DFT results

formula; space group; system; theory; average volume per atom [Å³/atom]
Pt₃RhZn₄; Im3̄m; -; DFT (PBE); 14.3
Be₄FeNb; Cmmm; NSP calculation; DFT (r2SCAN); 9.9